Zr₄Pb₂C₃ (R3̄m)
functional: r2SCAN meta-GGA
mean surface energy of the equilibrium shape: 0.56 J/m²
share of the equilibrium shape on its main form of face: 71 %
flatness of the equilibrium shape: 5.22
elongation of the equilibrium shape: 1
sphericity of the equilibrium shape: 0.58
formation energy of a 5 nm particle: -0.637 eV per atom

BiCuBr4 (P4122), (110) surface
functional: r2SCAN meta-GGA
ionization energy: 5.85 eV

Ni₆Zn₅As₂ (R3̄m)
functional: r2SCAN meta-GGA
energy of formation: -0.20 eV/atom

TlBaBi₂Nb₃O₁₂ (R32)
functional: r2SCAN meta-GGA
energy of formation: -2.35 eV/atom

Li2HfZrCo2Si2 (P-4m2), (101) surface, no spin
functional: r2SCAN meta-GGA
remark: may be polar
surface energy: 1.73 J/m2

Li₂Si₄O₉ (Pbcn)
functional: r²SCAN+rVV10
volume: 12.0 Å³/atom

BaBi₄Te₄ (P3̄m1)
functional: r²SCAN+rVV10
energy of formation: -0.57 eV/atom

ordered In₀.₅Ga₀.₅N (Pna2₁), (1 0 0)-oriented surface, slab: large
functional: the study of adsorption in HSE06 (starting from r²SCAN+rVV10's structures)
adsorption energy of H by HSE06: -1.42 eV

Zr6CO (R32)
functional: r2SCAN meta-GGA
calculated band gap: 0.00 eV

Li3MgCd2Te3Br3 (Pmn21), Se on Br's site
functional: the study of a defect (r²SCAN, against HSE06's band edges, with one trapped carrier's self-interaction removed)
defect's formation energy in mid-gap, under the growth that favours it: 0.29 eV

Sr₅Si₂IF (I4/mcm)
functional: r2SCAN meta-GGA
energy of formation: -1.29 eV/atom

ordered In₀.₂Al₀.₈N (P2₁)
functional: r2SCAN meta-GGA
shear modulus: 114 GPa
Young's modulus: 286 GPa